Simulation summary

At the DFT (PBEsol) level, Mg4LaGe3 (P4/mmm) shows an elastic stiffness coefficient c44 of 24.30 GPa, a νH of 0.274, an aggregate compressional wave velocity VP of 4.824 km s⁻¹, a polycrystalline transverse sound velocity of 2.693 km s⁻¹ and a Debye temperature derived from elastic moduli of 320.2 K. According to hybrid DFT (HSE06), L12 TiPt3 (under uniaxial strain of +1% in the [001] direction) has a calculated band gap of 0.0 eV. According to DFT (PBEsol), Ti2FeIr2PdAl2 (P-4m2) has a magnetic moment of 0.1 Bohr magnetons per atom. According to evGW0@r2SCAN, SrSnTi2O6 (R3) has a calculated band gap of 4.2 eV. At the TASK level, Sb2SO6 (Ccce) (in the Sb2SeO6 lattice) shows a calculated band gap of 3.1 eV. At the vdW-DF-cx level, TlNa2Bi (Pmmn) (remark: doubtful: the gap is so narrow that the bands may be inverted) shows a directionally averaged hole effective mass (harmonic mean) of 0.278 m0. At the DFT (PBEsol) level, YSiO (R-3m) shows a formation energy of -2.3 eV atom⁻¹. According to DFT (r2SCAN), Ta3W2Mo3 (Pmmm) (+2% biaxial strain parallel to (001)) has a density of states N(E) averaged over approximately EF ± 0.2 eV of 0.518 states/eV per atom, an energy difference ΔE with respect to the unstrained lattice of 18.97 meV atom⁻¹ and an average in-plane stress (tensile positive) of 9.027 GPa.